{"compound": "CH3-terminated α-cristobalite SiO2(101) (4.9 Si-CH3/nm²)", "system": "F atom (in ClF, which has no bond to the surface; bonded to Cl) of reacted ClF3 (split into ClF (with no bond to the surface), CH3F (with CH3 from the slab, with no bond to the surface) and F (on Si)), coverage 0.61 per nm²", "method": "HSE06 ΔSCF on r2SCAN+rVV10 geometries", "remark": "not checked against measurements; other products may be lower; less sure, as electrons probably drifted into a level that the hole pulls down", "F 1s BE shift from the 3-atom average of F bonded to Cl in gas-phase ClF3 [eV]": -1.00}
{"compound": "pristine CoSi2(111) terminated by a complete Si–Co–Si triple layer", "system": "F atom (bonded to Mo; 3.0 Å above the adsorbate-free surface's top heavy atom) of intact adsorbed MoF6, coverage 0.91 per nm²", "method": "r2SCAN ΔSCF on r2SCAN+rVV10 geometries", "remark": "not checked against measurements; partly dissociated, with a bond stretched by over 18%; at best metastable, as a reacted form is lower", "BE(F 1s) + Φ(adsorbate-free surface) − BE(F 1s, F bonded to Mo in MoF6 gas) [eV]": -4.34, "F 1s BE shift, initial-state part (adsorbate-free surface WF added, reference: F bonded to Mo in gas-phase MoF6) [eV]": -1.27, "F 1s BE shift due to final-state effects, referenced to F bound to Mo in MoF6 vapor (WF of the adsorbate-free surface added to the BE) [eV]": -3.07}
{"compound": "bare W(110)", "system": "F atom (bonded to N; one of 3 alike) of intact adsorbed NF3, coverage 0.88 per nm²", "method": "r2SCAN ΔSCF on r2SCAN+rVV10 geometries", "remark": "not checked against measurements; at best metastable, as a reacted form is lower", "BE(F 1s) + Φ(adsorbate-free surface) − BE(F 1s, F bonded to N in NF3 gas) [eV]": -3.88, "F 1s BE shift, initial-state part (adsorbate-free surface WF added, reference: F bonded to N in gas-phase NF3) [eV]": 0.64, "F 1s BE shift due to final-state effects, referenced to F bound to N in NF3 vapor (WF of the adsorbate-free surface added to the BE) [eV]": -4.52}
{"compound": "cubic Y2O3", "space_group": "Ia-3", "system": "F on O's site next to N on O's site, charge 0, atom: F with 4 Y at 2.31 to 2.52 Å, 4 O at 2.88 to 2.99 Å and 1 N at 2.99 Å, part of the defect", "method": "PBEsol ΔSCF on r2SCAN geometries", "remark": "such values missed their lab check, which had only other elements", "F 1s XPS chemical shift vs. F on the O site (q = +1) [eV]": -0.43}
{"compound": "hexagonal La2O3", "space_group": "P-3m1", "system": "F on O's site next to Sr on La's site, charge 0, on the O site with 6 La at 2.73 Å, atom: F with 5 La at 2.78 to 2.83 Å, 1 Sr at 2.80 Å and 6 O at 3.06 to 3.15 Å, part of the defect", "method": "PBEsol ΔSCF on r2SCAN geometries", "remark": "such values missed their lab check, which had only other elements", "F 1s XPS chemical shift vs. F on the O site (q = +1) [eV]": -0.15}
{"compound": "gaseous carbon tetrafluoride (CF4)", "system": "F atom (bonded to C; one of 4 alike), isolated molecule", "method": "all-electron r2SCAN ΔSCF on r2SCAN+rVV10 geometries", "F 1s binding energy shift relative to F bonded to H in gas-phase HF [eV]": 1.05}
{"compound": "cubic Sc2O3", "space_group": "Ia-3", "system": "F-for-O substitution next to a F-for-O substitution, charge -2, atom: F with 3 Sc at 2.04 to 2.19 Å, 1 F at 2.38 Å and 2 O at 2.59 to 2.64 Å, part of the defect", "method": "r2SCAN ΔSCF", "remark": "such values missed their lab check, which had only other elements", "F 1s XPS chemical shift vs. F on the O site (q = +1) [eV]": -1.36, "initial-state term of ΔE_B(F 1s) (reference: F on the O site, defect charge +1) [eV]": -1.32, "final-state relaxation contribution to the F 1s BE shift (reference: F on the O sublattice at charge +1) [eV]": -0.04}
{"compound": "alpha-quartz GeO2", "space_group": "P3121", "system": "F on O's site next to Y on Ge's site, charge -2, atom: F with 1 Ge at 1.97 Å, 1 Y at 2.23 Å and 3 O at 2.44 to 2.51 Å, part of the defect", "method": "PBEsol ΔSCF on r2SCAN geometries", "remark": "such values missed their lab check, which had only other elements", "F 1s XPS chemical shift vs. F on the O site (q = +1) [eV]": -4.53}
{"compound": "tetragonal SrTiO3", "system": "Mg-for-Ti substitution next to a F-for-O substitution, charge -1, on the O site with 2 Ti at 1.96 Å and 4 Sr at 2.76 Å, atom: F with 1 Mg at 2.00 Å, 1 Ti at 2.12 Å and 4 Sr at 2.60 to 2.95 Å, part of the defect", "method": "PBEsol ΔSCF on r2SCAN geometries", "remark": "such values missed their lab check, which had only other elements", "F 1s XPS chemical shift vs. F on the O site (q = +1) [eV]": -0.02}
{"compound": "rutile TiO2", "system": "vacancy on the O sublattice next to a F-for-O substitution, charge +3, atom: F with 3 Ti at 2.07 to 2.17 Å and 3 O at 2.59 to 2.65 Å, part of the defect", "method": "r2SCAN ΔSCF", "remark": "such values missed their lab check, which had only other elements", "F 1s XPS chemical shift vs. F on the O site (q = +1) [eV]": 0.11, "initial-state term of ΔE_B(F 1s) (reference: F on the O site, defect charge +1) [eV]": 0.12, "final-state relaxation contribution to the F 1s BE shift (reference: F on the O sublattice at charge +1) [eV]": -0.01}
{"compound": "bare RuAl(110)", "system": "F atom (bonded to Ta, and to Ru of the surface; one of 2 alike) of intact adsorbed TaF5, coverage 1.00 per nm²", "method": "PBEsol ΔSCF on r2SCAN+rVV10 geometries", "remark": "not checked against measurements", "ΔE_B(F 1s) + Φ(adsorbate-free surface), relative to the average over 5 F bonded to Ta in gaseous TaF5 [eV]": -3.88}
{"compound": "a-HfO2 (6.7 F/nm²)", "system": "F atom (bonded to B, and to Hf of the surface; one of 2 alike) of intact adsorbed BF3, coverage 0.84 per nm²", "method": "HSE06 ΔSCF on r2SCAN+rVV10 geometries", "remark": "not checked against measurements; one small patch, and a learned potential made the glass; the surface is metastable, as it has a lower form", "F 1s binding energy shift relative to F bonded to B in gas-phase BF3 [eV]": -2.93}